{"compound": "C_i at the Σ3 (112)[1-10] STGB in CsCl-type RuAl", "system": "GB solute coverage = 2.29 atoms nm⁻²", "method": "LAK + Landauer transport", "remark": "the same calculation in r2SCAN missed its lab check on pure metals' clean boundaries", "specific resistance added to the clean boundary's [fΩ m²]": 0.179, "specific resistance [fΩ m²]": 0.877, "mean electron reflection probability [%]": 54.5, "Landauer conductance per area [×10¹⁵ S/m²]": 0.6215}
{"compound": "the reaction CH3O* → CH3* + O* on Al/Sc-terminated Al3Sc(111)", "method": "harmonic transition-state theory on RPBE//rev-vdW-DF2", "log10 of the forward rate constant in s⁻¹ (200 °C)": 4.3, "log10 of the forward rate constant in s⁻¹ (300 °C)": 6.1, "log10 of the forward rate constant in s⁻¹ (400 °C)": 7.3, "log10 of the backward rate constant in s⁻¹ (300 °C, per site at unit coverages)": -5.3}
{"compound": "gaseous Ti(NMe2)", "system": "name: (dimethylamido)titanium", "method": "binary-encounter-Bethe (BEB) theory on Hartree-Fock orbitals with an ωB97M-V threshold", "remark": "not checked against measurements; Hartree-Fock's electronic state may differ from DFT's; a ground state's spin is unsure", "total electron-impact ionization cross section at 8 eV [Å²]": 0.879, "total electron-impact ionization cross section at 10 eV [Å²]": 1.80, "total electron-impact ionization cross section at 12 eV [Å²]": 2.75, "total electron-impact ionization cross section at 15 eV [Å²]": 4.19, "total electron-impact ionization cross section at 20 eV [Å²]": 6.71, "total electron-impact ionization cross section at 30 eV [Å²]": 9.98}
{"compound": "α-quartz silica", "system": "magnesium–boron complex (Mg(Si)–B(Si)), defect charge -2, electron spin 1/2, point symmetry ~C1", "method": "PBEsol on HSE06 geometries", "net spin on all the B atoms [electrons]": -0.01, "net spin on all the Mg atoms [electrons]": 0.00, "net spin on all the O atoms [electrons]": 1.01, "net spin on all the Si atoms [electrons]": 0.00}
{"compound": "wurtzite gallium nitride", "space_group": "P6_3mc", "system": "sulfur-for-nitrogen substitution (S(N)), lowest-energy configuration for each charge state", "method": "DD-r2SCAN", "remark": "not checked against measurements", "relaxation volume (charge +1, Fermi level at the valence band top) [Å³]": 12.6, "relaxation volume (charge +1, Fermi level at the conduction band bottom) [Å³]": 18.7, "slope of the formation energy with tensile biaxial strain in the (001) plane (charge +1, Fermi level at the valence band top) [meV/%]": -273, "slope of the formation energy with tensile strain under uniaxial stress along [100] (charge +1, Fermi level at the valence band top) [meV/%]": -92}
{"compound": "TiC", "space_group": "Fm-3m", "system": "(111) surface, 17.5 Å slab, relaxed in the 1×1 cell, cut between atomic planes 1.25 Å apart, with C outermost on one side and Ti on the other, on the side cut with Ti outermost, for the Ti atom 2.43 Å below the outermost atom", "method": "r²SCAN", "remark": "r2SCAN probably overstates the clean faces' magnetism", "outward displacement from the bulk site [Å]": -0.06, "lateral displacement from the bulk site [Å]": 0.00, "Bader charge [e]": 1.75, "shortest Ti-C distance [Å]": 2.126, "atomic magnetic moment [μB]": 0.12}
{"compound": "reaction AlH(OH2)(g) → Al(OH2)(g) + H(g)", "method": "PBE0-D3(BJ)//ωB97X-D3(BJ)", "remark": "not checked against measurements; a structure keeps a stray imaginary mode", "bond dissociation energy at 0 K [eV]": 2.91}
{"compound": "the reaction TaF5* → TaF4* + F* on N-terminated ε-TaN(10-11)", "method": "rev-vdW-DF2", "remark": "this method missed its lab check; no saddle was found on the path", "energy of the proposed path's top above the adsorbed reactant [eV]": 0.11, "energy of the proposed path's top relative to the gas-phase reactant [eV]": -3.23}
{"compound": "gaseous TaC13H31O5 in the saturated vapor over solid Ta2(OiPr)8(OMe)2", "system": "molecular crystal in the P-1 structure, primitive cell of 1 formula unit", "method": "r2SCAN-D4//rev-vdW-DF2", "remark": "the same calculation in rev-vdW-DF2 missed its lab check on differences between like compounds; melting and decomposition are ignored; this method overstates metal-organics' vapor pressures, on average over tenfold; a very soft mode may overstate the entropy and pressure", "mole fraction (at the temperature where the vapor pressure is 1 Torr)": 0.46}
{"compound": "Ge on In's site in free-standing monolayer InSe", "method": "r2SCAN+rVV10 with spin–orbit coupling", "remark": "such values missed their lab check", "transition level above valence band (+1/0) [eV]": 1.42, "transition level below conduction band (+1/0) [eV]": 0.63, "transition level relative to the vacuum level (+1/0) [eV]": -4.82, "transition level above valence band (0/-1) [eV]": 1.91, "transition level below conduction band (0/-1) [eV]": 0.14, "transition level relative to the vacuum level (0/-1) [eV]": -4.33}
{"compound": "vacancy-compensated Al-doped HfO2 (monoclinic, P21/c) with 12.5% Al on cation sites and 3.12% vacancies on O sites", "system": "film constrained in plane to the (111) net of the polar phase, biaxially strained by +2%, own lowest-energy orientation, alloy modeled by one Hf28Al4O62 SQS", "method": "r2SCAN+rVV10", "remark": "the monoclinic phase is strongly distorted", "mean Born effective charge of Al [e]": 3.21, "mean Born effective charge of Hf [e]": 5.14, "mean Born effective charge of O [e]": -2.53}
{"compound": "CaCu5-type Cu5Y", "method": "r2SCAN with spin–orbit coupling + Boltzmann transport", "remark": "the same calculation in r2SCAN missed its lab check", "phonon-limited resistivity at 373 K (along a) [μΩ cm]": 15.7, "phonon-limited resistivity at 373 K (along c) [μΩ cm]": 7.16, "phonon-limited resistivity at 373 K (averaged over directions) [μΩ cm]": 11.2}
{"compound": "(CH3)3CNH2* → CH3C(CH2)(CH3)NH2* + H* on Cu(111)", "method": "RPBE//rev-vdW-DF2", "activation barrier from the adsorbed reactant [eV]": 1.77, "energy of the transition state relative to the gas-phase reactant [eV]": 1.80}
{"compound": "gas-phase reaction Ru(tmm)(CO)2 + HOSiH2OSiH2OH → RuH(OSiH2OSiH2OH)(tmm)(CO)2", "system": "second reactant: a molecular model of a pair of neighbouring silanols; surface modeled: silica; tmm: trimethylenemethane", "method": "transition-state theory with Eckart tunneling on PBE0-D3(BJ)//ωB97X-D3(BJ)", "remark": "not checked against measurements; in ωB97M-V at 300 °C it's limited by the product's own Gibbs energy, so only an upper bound; the pair has a much lower bound form, so the molecule may stay on the site instead; the new group bends back onto the metal, which a surface may not allow; a proton relay through the neighboring OH wasn't searched, and can be far lower; a species has a lower, rearranged form; needs a change of spin, so may be far slower; a species is a high-lying triplet, not what would really form", "log10 of the rate constant in cm³ molecule⁻¹ s⁻¹ (100 °C, singlet path, high-pressure limit)": -31.5, "log10 of the rate constant in cm³ molecule⁻¹ s⁻¹ (200 °C, singlet path, high-pressure limit)": -28.0, "log10 of the rate constant in cm³ molecule⁻¹ s⁻¹ (300 °C, singlet path, high-pressure limit)": -25.7, "log10 of the rate constant in cm³ molecule⁻¹ s⁻¹ (400 °C, singlet path, high-pressure limit)": -24.0}
{"compound": "gallium atom replacing tellurium in a free-standing 2H-MoTe2 monolayer", "method": "r2SCAN+rVV10 with spin–orbit coupling", "remark": "such values missed their lab check", "transition level above valence band (+1/0) [eV]": -0.27, "transition level below conduction band (+1/0) [eV]": 1.31, "transition level relative to the vacuum level (+1/0) [eV]": -5.21, "transition level above valence band (0/-1) [eV]": 0.44, "transition level below conduction band (0/-1) [eV]": 0.60, "transition level relative to the vacuum level (0/-1) [eV]": -4.51}
{"compound": "gas-phase dissociation WCl5(NHMe)⁺ → WCl5⁺ + NHMe", "method": "ωB97M-V//ωB97X-D3(BJ)", "remark": "not checked against measurements; the ion is at best metastable", "dissociation energy at 0 K [eV]": 1.89}
{"compound": "layered hexagonal ZnO doped with 8.33 cat% Sr, held flat", "system": "fully relaxed, single Zn44Sr4O48 SQS", "method": "LDA", "remark": "the same calculation in HSE06 missed its lab check", "calculated band gap (counting any defect levels) [eV]": 1.15}
{"compound": "Si(100)-(2×1) with one H on each dimer atom and adsorbed SO2", "system": "coverage 0.85 per nm², reacted: 1 of its O on 1 Si, its S on 1 Si, inserted into a surface bond, and in the surface 1 Si-Si bond opened", "method": "ωB97M-V//r2SCAN+rVV10", "remark": "not checked against measurements; other products may be lower", "reactive adsorption energy from the gas (negative if exothermic) [eV]": -0.83}
{"compound": "amorphous InGaZnO4 (a-InGaZnO4)", "system": "Ga atom (bonded to 4 O; 3.08 Å from the defect) at an O vacancy holding one H (charge -1; as H on metal; the missing O was bonded to 2 Ga and 1 Zn; nearest metals Ga at 1.9 Å, Zn at 2.1 Å, Ga at 2.7 Å, Ga at 3.1 Å and Zn at 3.4 Å)", "method": "LAK on r2SCAN geometries", "remark": "such values missed their lab check; a learned potential made the glass; it may ionize in a larger cell; metals trap two of the electrons, and in HSE06 such forms are almost never as stable as charge +1", "quadrupole coupling C_Q of ⁷¹Ga [MHz]": -13.9}
{"compound": "gas-phase oxidative addition Pt(CH3)2(cod) + HI → PtH(CH3)2(cod)I", "system": "cod: 1,5-cyclooctadiene", "method": "ωB97X-D3(BJ)", "Hirshfeld charge on the Pt in the first reactant [e]": 0.36, "I-H distance (reacting bond in the second reactant) [Å]": 1.61, "I-H Mayer bond order (reacting bond in the second reactant)": 0.99, "Hirshfeld charge on the I in the second reactant [e]": -0.06}
{"compound": "isolated slab with 8 metal-atom layers built from bulk ferroelectric Pca21 ZrO2 in the (110) orientation", "system": "polar axis: c, biaxial strain: -1.5%, adsorbates: none", "method": "r2SCAN+rVV10", "remark": "this method missed its lab check", "change from the bulk in the spacing between cation layers 1 and 2 (counted from the surface, mean of both faces) [%]": -15.9, "change from the bulk in the spacing between cation layers 2 and 3 (counted from the surface, mean of both faces) [%]": 7.4, "change from the bulk in the spacing between cation layers 3 and 4 (counted from the surface, mean of both faces) [%]": -4.9, "change from the bulk in the spacing between cation layers 4 and 5 (counted from the surface, mean of both faces) [%]": 3.0}
{"compound": "nickel monosilicide", "space_group": "Pnma", "system": "off-center H_Ni", "method": "PBEsol + defect scattering theory", "remark": "not checked against measurements", "residual resistivity in the dilute limit (averaged over directions) [μΩ cm per at.%]": 13.7}
{"compound": "CHC* → C2* + H* on Ir(111)", "method": "RPBE//rev-vdW-DF2", "remark": "not checked against measurements", "reaction energy (each species adsorbed separately) [eV]": 0.76}
{"compound": "saddle point of the gas-phase RhCl(CO)2 + CH3CH(CH3)OH → Rh(CH3CH(CH3)O)(CO)2 + HCl protolysis step", "system": "S = 0 pathway", "method": "ωB97X-D3(BJ)", "Rh-Cl distance (breaking bond) [Å]": 3.59, "Rh-Cl Mayer bond order (breaking bond)": 0.09, "H-O distance (breaking bond) [Å]": 1.24, "H-O Mayer bond order (breaking bond)": 0.37, "Rh-O distance (forming bond) [Å]": 2.02, "Rh-O Mayer bond order (forming bond)": 0.47}
{"compound": "an isolated pair of neutral As and Pd atoms", "system": "lowest electronic state found, relative to the separate atoms", "method": "scalar-relativistic Hartree-Fock", "remark": "not checked against measurements", "interaction energy (1.3 Å apart) [eV]": 40.88, "interaction energy (1.4 Å apart) [eV]": 25.40, "interaction energy (1.5 Å apart) [eV]": 15.70, "interaction energy (1.6 Å apart) [eV]": 9.566, "interaction energy (1.8 Å apart) [eV]": 3.218, "interaction energy (2 Å apart) [eV]": 0.746}
{"compound": "hcp Pb", "space_group": "P63/mmc", "method": "PBEsol + Boltzmann transport with electron-phonon scattering", "remark": "the phonons aren't converged", "phonon-limited resistivity at 295 K (along a) [μΩ cm]": 15.3, "phonon-limited resistivity at 295 K (along c) [μΩ cm]": 13.1, "phonon-limited resistivity at 295 K (from the conductivity's mean over directions) [μΩ cm]": 14.5, "electron mean free path at 295 K, as ρλ over the phonon-limited resistivity [nm]": 5.71}
{"compound": "gaseous MoMe6", "system": "name: hexamethylmolybdenum", "method": "ωB97M-V without VV10//ωB97X-D3(BJ)", "dipole moment [D]": 1.15}
{"compound": "bare Co(0001)", "system": "(benzene)(1,3-cyclohexadiene)ruthenium adsorbed, 0.84 nm² cell, gas at 10 Pa", "method": "transition-state theory on r2SCAN+rVV10", "remark": "crowded by its periodic images; the adsorbed molecule has a nearly broken bond", "log10 of the equilibrium fractional coverage by the intact molecule, ignoring reactions (250 °C)": 0.0}
{"compound": "Mo", "space_group": "Im-3m", "system": "in biaxial tension in (111), equal strains in the plane, free along its normal", "method": "r²SCAN", "remark": "past the first instability in r2SCAN", "in-plane normal stress (along [1-10], at the highest stress, positive in tension) [GPa]": 39.5, "in-plane normal stress (perpendicular to [1-10] in the plane, at the highest stress, positive in tension) [GPa]": 39.5, "shortest Mo-Mo distance (among the unstrained crystal's neighbours, at the highest stress) [Å]": 2.45, "longest Mo-Mo distance (among the unstrained crystal's neighbours, at the highest stress) [Å]": 3.45}
{"compound": "elementary step Cu(CF3C(O)CC(CF3)O)* ⟶ Cu* + CF3C(O)CC(CF3)O* on Al-terminated θ-phase CuAl2(001)", "method": "rev-vdW-DF2", "remark": "this method missed its lab check", "activation barrier from the adsorbed reactant [eV]": 0.48}
{"compound": "aqueous conversion of [Sr(HPO4)(H2O)7] (square antiprismatic, singlet, ligand bound by 1 phosphoryl O, protonated at phosphoryl O) to [Sr(HPO4)(H2O)6] (dodecahedral, singlet, ligand bound by 2 phosphoryl O, protonated at phosphoryl O)", "system": "balanced by liquid water; ligand, in any protonation state: phosphate", "method": "r2SCAN-D4/SMD//B3LYP-D4 with no outer waters", "remark": "not checked against measurements", "standard Gibbs energy change at 25 °C [kJ/mol]": 7.6}
{"compound": "amorphous indium gallium zinc oxide with an atomic ratio of In:Ga:Zn = 4:2:3", "system": "O atom (bonded to 1 In and 2 Ga at 1.96 to 2.22 Å), quenched structure 1, no defects", "method": "r²SCAN", "remark": "such values missed their lab check; a learned potential made the glass; the sign means little, as η is near 1", "quadrupole coupling C_Q of ¹⁷O [MHz]": 3.41, "field-gradient asymmetry η": 0.96}